DFT results

[r2SCAN-D4//ωB97X-D3(BJ)] gas-phase ion-pair formation e⁻ + PdH(acac) → PdH⁺ + acac⁻ + e⁻, acac: acetylacetonato (remark: not checked against measurements): thermochemical threshold at 0 K = 8.92 eV
[r2SCAN-D4//ωB97X-D3(BJ)] gas-phase DEA reaction HfCl(NH₂)₂ + e⁻ → Hf(NH₂)₂ + Cl⁻ (remark: not checked against measurements; the spin-orbit correction may lower a closed shell slightly too much): thermochemical threshold at 0 K = 2.14 eV
[B2GP-PLYP-D3(BJ)//ωB97X-D3(BJ)] electron-induced heterolytic cleavage IrCl₂(NH₂) → IrCl(NH₂)⁺ + Cl⁻ in the gas phase (remark: not checked against measurements): thermochemical threshold at 0 K = 8.52 eV
[ωB97M-V//ωB97X-D3(BJ)] electron-induced heterolytic cleavage HOCl → ClO⁺ + H⁻ in the gas phase (remark: not checked against measurements): thermochemical threshold at 0 K = 14.03 eV
[ωB97M-V//ωB97X-D3(BJ)] electron-induced ion-pair dissociation of gaseous GaF₃(CO) into CO⁺ and GaF₃⁻ (remark: not checked against measurements): thermochemical threshold at 0 K = 12.84 eV
[PBE0-D3(BJ)//ωB97X-D3(BJ)] gas-phase dissociative electron attachment e⁻ + Si(OMe)2(OEt) → Si(OMe)(OEt) + OCH3⁻ (remark: not checked against measurements): thermochemical threshold at 0 K = 1.40 eV
[ωB97M-V//ωB97X-D3(BJ)] gas-phase ion-pair process e⁻ + GeF(OH) → GeF⁺ + OH⁻ + e⁻ (remark: not checked against measurements): thermochemical threshold at 0 K = 10.32 eV
[PBE0-D3(BJ)//ωB97X-D3(BJ)] gas-phase DEA reaction HfHF + e⁻ → HfF + H⁻ (remark: not checked against measurements): thermochemical threshold at 0 K = 2.07 eV
[ωB97M-V//ωB97X-D3(BJ)] dissociative electron attachment to gas-phase CoO(OH)₂ producing CoO(OH)⁻ and OH (remark: not checked against measurements; unsure, as CCSD(T) disagrees): thermochemical threshold at 0 K = -0.42 eV
[ωB97M-V//ωB97X-D3(BJ)] gas-phase dissociative electron attachment e⁻ + RuMeF3 → RuF3 + CH3⁻ (remark: not checked against measurements; a ground state's spin is unsure): thermochemical threshold at 0 K = 1.97 eV
[PBE0-D3(BJ)//ωB97X-D3(BJ)] dissociative ionization of gaseous SiFBrI₂ into SiBrI₂ + F⁺ + 2 e⁻ by electron impact (remark: not checked against measurements): thermochemical threshold at 0 K = 23.38 eV
[B2GP-PLYP-D3(BJ)//ωB97X-D3(BJ)] dissociative electron attachment to gas-phase In(SH)₂ forming SH⁻ and In(SH) (remark: not checked against measurements): thermochemical threshold at 0 K = -0.85 eV
[B2GP-PLYP-D3(BJ)//ωB97X-D3(BJ)] gas-phase DEA reaction CrO₂(NH₂)₂ + e⁻ → CrO(NH₂)₂ + O⁻ (remark: not checked against measurements; the double hybrid and the other functionals disagree; a structure keeps a stray imaginary mode; spin-contaminated): thermochemical threshold at 0 K = 4.93 eV
[ωB97M-V//ωB97X-D3(BJ)] gas-phase dissociative ionization e⁻ + Bi(vinyl)3 → Bi(vinyl)2 + C2H3⁺ + 2 e⁻ (remark: not checked against measurements): thermochemical threshold at 0 K = 10.85 eV
[PBE0-D3(BJ)//ωB97X-D3(BJ)] gas-phase dissociative electron attachment e⁻ + PdCp → Pd + Cp⁻ (remark: not checked against measurements; a structure keeps a stray imaginary mode): thermochemical threshold at 0 K = 0.13 eV
[PBE0-D3(BJ)//ωB97X-D3(BJ)] the gas-phase dissociative ionization e⁻ + ZrF4(OH2) → ZrF3(OH2) + F⁺ + 2 e⁻ (remark: not checked against measurements): thermochemical threshold at 0 K = 24.01 eV
[r2SCAN-D4//ωB97X-D3(BJ)] gas-phase ion-pair formation e⁻ + Cu(NMe2) → Cu⁺ + NMe2⁻ + e⁻ (remark: not checked against measurements): thermochemical threshold at 0 K = 9.77 eV
[r2SCAN-D4//ωB97X-D3(BJ)] dissociative ionization of gas-phase NbF₃Cl₂ by electron impact to give NbF₂Cl₂⁺ + F + 2e⁻ (remark: not checked against measurements): thermochemical threshold at 0 K = 12.94 eV
[B2GP-PLYP-D3(BJ)//ωB97X-D3(BJ)] gas-phase dissociative ionization e⁻ + GePhCl3 → GeCl3 + Ph⁺ + 2 e⁻ (remark: not checked against measurements): thermochemical threshold at 0 K = 12.02 eV
[PBE0-D3(BJ)//ωB97X-D3(BJ)] electron-induced ion-pair dissociation of gaseous TiCl₄(CO) into CO⁺ and TiCl₄⁻ (remark: not checked against measurements): thermochemical threshold at 0 K = 11.18 eV
[ωB97M-V//ωB97X-D3(BJ)] gas-phase ion-pair formation e⁻ + InMe(nBu) → In(nBu)⁺ + CH3⁻ + e⁻ (remark: not checked against measurements): thermochemical threshold at 0 K = 7.98 eV
[B2GP-PLYP-D3(BJ)//ωB97X-D3(BJ)] electron ionization of gaseous Pt(CO)₂(NH₃) with neutral loss of Pt(CO)₂ to leave NH₃⁺ and 2 free electrons (remark: not checked against measurements): thermochemical threshold at 0 K = 10.55 eV
[CCSD(T)//ωB97X-D3(BJ)] TaHF₂⁻ formation by electron attachment to gas-phase TaHF₃ with loss of a neutral fluorine atom (remark: not checked against measurements): thermochemical threshold at 0 K = 5.02 eV
[ωB97M-V//ωB97X-D3(BJ)] the gas-phase dissociative ionization e⁻ + TeCl4 → TeCl3⁺ + Cl + 2 e⁻ (remark: not checked against measurements): thermochemical threshold at 0 K = 10.24 eV